| Formula | Space group | System | Method | Remark | Result |
|---|---|---|---|---|---|
| Co(0001) with adsorbed CH₃CHC | - | - | r2SCAN+rVV10//rev-vdW-DF2 | the same calculation in rev-vdW-DF2 missed its lab check | reaction energy of formation from gaseous CH₄ and gaseous H₂ 3.01 eV |
| Mo(321) with adsorbed BH₂F | - | - | rev-vdW-DF2 | - | d(B_ads–Mo_surf), shortest 2.35 Å; d(H_ads–Mo_surf), shortest 1.87 Å; B–H bond length in the adsorbate 1.33 Å; B–F bond length in the adsorbate 1.41 Å |
| Rh₂Si(101) | No. 62 | outer planes as cut: Rh/Si/Rh/Rh at depths of 0.0/0.4/0.6/0.8 Å, axes: 5.5 × 3.9 × 7.4 Å | r2SCAN+rVV10//rev-vdW-DF2 | not checked against measurements | surface energy 2.74 J m⁻² |
| RhCl(PF₃)₂ + CH₃ → Rh(PF₃)₂ + CH₃Cl (abstraction, gas phase) | - | - | ωB97M-V//ωB97X-D3(BJ) | this method missed its lab check on activation energies | ΔH‡ (298 K, doublet path, vs. separated reactants) 22.1 kJ/mol |
| gaseous ZnEtF⁺ | - | doublet, cation of: ethylfluorozinc | ωB97X-D3(BJ) | - | Zn Hirshfeld charge 0.84 e; net Hirshfeld charge on the Et ligand 0.46 e; F Hirshfeld charge -0.30 e; Hirshfeld atomic spin population of zinc 0.22; Hirshfeld spin population summed over the atoms of the ethyl ligand 0.74; Hirshfeld atomic spin population of fluorine 0.04 |
| Al(C₂H₅)Br₂ on Al-terminated Al₃Ti(110) | - | - | rev-vdW-DF2 | this method missed its lab check on binding energies; some starts fell apart, so it may be short-lived | harmonic ΔG_ads at 200 °C, 10 Pa -0.55 eV; harmonic ΔG_ads at 300 °C, 10 Pa -0.27 eV; harmonic ΔG_ads at 400 °C, 10 Pa 0.00 eV |
| amorphous oxide with a metal composition of In:Ga:Zn = 1:3:6 | - | In atom (neighbours O at 2.08, 2.20, 2.21, 2.26, 2.27 and 2.27 Å; nearest metal Ga at 3.07 Å), melt-quench model no. 2, without defects | HSE06 ΔSCF on r2SCAN geometries | not checked against measurements; a learned potential made the glass | ΔBE(In 3d) relative to the In mean in the defect-free film -0.15 eV |
| the reaction CO* → C* + O* on Ru(10-15) precovered with 8.9 CO per nm² | - | 1.35 nm² cell | rev-vdW-DF2 | the layer rearranges into a higher form than its reference, and a lower one may exist; the search may have missed a lower arrangement of the layer | transition-state C–O bond length for the bond being broken 2.00 Å; magnitude of the TS imaginary frequency with the slab atoms held fixed 313 1/cm; Q_ads^TS (Bader, net) -1.14 e; change in forward activation energy on including zero-point energy -0.04 eV |
| cubic Laves phase YIr₂ | - | after r2SCAN structural relaxation | r2SCAN with spin–orbit coupling | - | G/A (ballistic) across (001) 0.258 ×10¹⁵ S/m²; G/A (ballistic) across (110) 0.253 ×10¹⁵ S/m²; G/A (ballistic) across (111) 0.253 ×10¹⁵ S/m² |
| interstitial Sn in amorphous W₂N | - | atom relaxed after insertion at the largest voids, unweighted mean over sites | r2SCAN meta-GGA | this method missed its lab check; a learned potential made the glass; a lower path may be missing; the glass settled further at some sites; single hops understate the barrier to diffusion | lowest barrier for a single hop 3.02 eV; E_sol at the saddle point of the easiest hop, referenced to bulk Sn 3.94 eV |
| CH₂N* → CH₂* + N* on Al/Sc-terminated Al₃Sc(111) | - | - | harmonic transition-state theory on optB88-vdW//rev-vdW-DF2 | the same calculation in rev-vdW-DF2 missed its lab check on barriers | log10 of the forward rate constant in s⁻¹ at 200 °C 2.4; log10 of the forward rate constant in s⁻¹ at 300 °C 4.2; log10 of the forward rate constant in s⁻¹ at 400 °C 5.5; 300 °C reverse rate constant per site at unit coverages, log10(k/s⁻¹) -3.1 |
| amorphous oxide with a metal composition of In:Ga:Zn = 1:1:4 | - | O atom (bonded to 4 Zn; to 3 Zn without the defect; 3.21 Å from the defect) at interstitial H (charge -1; as a hydroxyl; nearest metals In at 2.5 Å, Zn at 2.7 Å, Zn at 2.7 Å, Zn at 2.7 Å and Zn at 2.7 Å) | HSE06 on r2SCAN geometries | such values missed their lab check; a learned potential made the glass; metals trap two of the electrons, and in HSE06 such forms are almost never as stable as charge +1; includes a lasting rearrangement of the glass | NQCC C_Q for ¹⁷O 2.53 MHz |